When intermetallic Nb4Fe2In5 in P2/m, no. 10 is calculated with r2SCAN, the Nb 4d electron count per atom (filled states) is 4.4, the occupied Nb 4d band center relative to the Fermi level is -2.34 eV, the Fe 3d electron count per atom (filled states) is 6.7, the occupied Fe 3d band center relative to the Fermi level is -2.44 eV, the In 5s electron count per atom (filled states) is 1.0 and the occupied In 5s band center relative to the Fermi level is -6.39 eV. When MnRhP (manganese rhodium phosphide) in Pnma, no. 62 is calculated with r2SCAN, the average partial charge on manganese by Bader partitioning is 0.95 e, the average partial charge on rhodium by Bader partitioning is -0.39 e and the average partial charge on phosphorus by Bader partitioning is -0.56 e. We ran r2SCAN on intermetallic Sr2MgAu2 in C2/m, no. 12 and found that its density of states at the Fermi level is 0.51 per eV per atom. We ran r2SCAN on Ca3Pd4Ge2 (calcium palladium germanide) in C2/m, no. 12 and found that its real part of the relative permittivity at 633 nm is -6.6 and its imaginary part of the dielectric function at 633 nm is 9.4. When CaPt5B2 (calcium platinum boride) in Immm, no. 71 is calculated with r2SCAN, the density of states at the Fermi level is 0.29 per eV per atom. When Sr2Ni7P4 in Pmn21 is calculated with r2SCAN, the volume is 14.6 Å³/atom. We ran r2SCAN on intermetallic Ba5IrAu2 in C2/c, no. 15 and found that its average partial charge on barium by Bader partitioning is 1.01 e, its average partial charge on iridium by Bader partitioning is -1.90 e and its average partial charge on gold by Bader partitioning is -1.58 e. We ran r²SCAN+U+rVV10 shifted to the HSE06 gap on Ta2VF12 (tantalum vanadium fluoride) in P-1, no. 2 and found that its real part of the refractive index at 589 nm with the electric field 40° off the a axis is 1.63, its refractive index n for 589 nm light polarised at 29° to the c axis is 1.66 and its principal refractive index at 589 nm (23° from b) is 1.67.